DFT results

ZrNi5P (space group P4/mmm) / r2SCAN / mean Bader charge (Zr): 1.59 e / mean Bader charge (Ni): -0.24 e / mean Bader charge (P): -0.39 e
PdSnTe3 (space group P21/m) / r2SCAN+rVV10 / interband ε2 (3 eV): 9.0 / interband ε2 (5 eV): 7.2
La6Pt3C (lanthanum platinum carbide) (space group P21/c) / r2SCAN / nearest neighbours (La–C): 2.59 Å / nearest neighbours (La–Pt): 2.89 Å
Sr2AuP (space group R-3m) / HSE06 / calculated band gap: 0.8 eV